MgPt8 (I4/mmm) / PBEsol / formation energy -0.26 eV per atom